First-principles data

PBEsol run on Bi₂IO₄Yb (space group No. 123), I_{Bi}⁰, periodic cell with 32 atoms finished: density of electronic states g(E) within roughly 0.4 eV on either side of the Fermi level = 2.249 states/eV per atom
r2SCAN+SOC run on HfTaVC2 (space group R3m), Si substituting for C (next to 3 Ta and 3 V), 1 in 14 finished: density of electronic states g(E) within roughly 0.4 eV on either side of the Fermi level = 0.455 states/eV per atom